First-principles data

| crystal | space group | case | theory | remark | result | observed |
|---|---|---|---|---|---|---|
| MgZnSi$_{2}$O$_{6}$ | R3 | - | DFT-PBEsol | - | lattice constant a 4.750 Å; lattice constant c 13.70 Å | - |
| Ta$_{2}$Nb$_{2}$AsP$_{3}$ | Cm | Mo-for-Ta substitution (site 2 of 4), 25% Mo | DFT-PBEsol | - | lattice constant a 11.78 Å; lattice constant b 3.336 Å; lattice constant c 13.34 Å; mean distance from the doped site to its 6 nearest neighbours 2.515 Å; change in volume per atom -1.057 % | - |
| Cu$_{2}$HgSiSe$_{4}$ | I-4 | In-for-Si substitution, 1 in 4 | DFT-PBEsol | - | lattice constant a 5.638 Å; lattice constant c 11.44 Å; mean distance from the doped site to its 4 nearest neighbours 2.580 Å; change in volume per atom 1.857 % | - |
| dhcp Co | - | - | DFT-PBEsol | - | lattice constant a 2.451 Å; lattice constant c 7.950 Å; density 9.461 g/cm³; mean distance to the nearest neighbour 2.440 Å; shortest distance between two atoms 2.440 Å | Co (hcp, P63/mmc): density 8.862 g/cm³ |
| Cd$_{4}$SSe$_{3}$ | R3m | Bi-for-Cd substitution (site 2 of 4), 1 in 16 | DFT-PBEsol | - | lattice constant a 4.300 Å; lattice constant c 41.69 Å; mean distance from the doped site to its 4 nearest neighbours 2.801 Å; change in volume per atom 1.737 % | - |
| palladium nickel silicide PdNiSi$_{2}$ | Pmmn | - | DFT-r2SCAN | - | lattice constant a 3.241 Å; lattice constant b 3.282 Å; lattice constant c 9.676 Å; density 7.140 g/cm³; mean distance to the nearest neighbour 2.363 Å; shortest distance between two atoms 2.274 Å | - |
| Si$_{6}$Ge$_{3}$CSn$_{2}$ | P1 | - | DFT-PBEsol | - | lattice constant a 6.693 Å; lattice constant b 6.695 Å; lattice constant c 6.724 Å | - |
| potassium gold antimonide K$_{3}$Au$_{3}$Sb$_{2}$ | R-3m | Mg-for-Au substitution, 1 in 12 | DFT-PBE | - | lattice constant a 6.296 Å; lattice constant c 22.01 Å; mean distance from the doped site to its 2 nearest neighbours 2.799 Å; change in volume per atom 0.134 % | - |
| indium gallium nitride InGaN$_{2}$ | P3m1 | - | DFT-PBEsol | - | lattice constant a 3.351 Å; lattice constant c 5.493 Å | - |
| sodium lithium niobium oxide NaLiNb$_{2}$O$_{6}$ | R3 | Pb-for-Li substitution, 1 in 4 | DFT-PBEsol | - | lattice constant a 5.464 Å; lattice constant c 13.75 Å; mean distance from the doped site to its 6 nearest neighbours 2.539 Å; change in volume per atom 4.289 % | - |
| indium gallium aluminum oxide In$_{2}$GaAlO$_{6}$ | R3 | - | DFT-PBEsol | - | lattice constant a 5.209 Å; lattice constant c 13.59 Å | - |
| yttrium boride YB$_{6}$ | Pm-3m | La-for-Y substitution, 1 in 4 | DFT-r2SCAN | - | lattice constant a 4.106 Å; mean distance from the doped site to its 24 nearest neighbours 3.018 Å; change in volume per atom 1.191 % | - |
| SnGe$_{2}$Se$_{2}$Te | P3m1 | In-for-Sn substitution, 1 in 4 | DFT-PBE | - | lattice constant a 4.114 Å; lattice constant c 10.80 Å; mean distance from the doped site to its 3 nearest neighbours 2.933 Å; change in volume per atom -0.850 % | - |
| NbWS$_{3}$Se | P3m1 | Fe-for-Nb substitution, 1 in 4 | PBE+D3(BJ) | doubtful | lattice constant a 3.213 Å; lattice constant c 12.18 Å; mean distance from the doped site to its 6 nearest neighbours 2.379 Å; change in volume per atom -2.461 % | - |
| Sn$_{3}$SiGe$_{4}$ | P-43m | - | DFT-PBEsol | - | lattice constant a 5.969 Å | - |
| famatinite-type Cu$_{3}$AsSe$_{4}$ | - | Hg-for-Cu substitution (site 1 of 2), 1 in 12 | DFT-PBEsol | - | lattice constant a 5.589 Å; lattice constant c 11.08 Å; mean distance from the doped site to its 4 nearest neighbours 2.624 Å; change in volume per atom 2.701 % | - |